Simulation summary

Li24Ni9Ge2O25 (P-31m); r²SCAN+U; formation energy: -1.8 eV per atom
NiMn2O4 (P4122); r²SCAN+U; formation energy: -1.8 eV per atom